{"compound": "PdSe₅SF₂", "space_group": "P1", "method": "vdW-DF2", "computed band gap Eg [eV]": 0.78}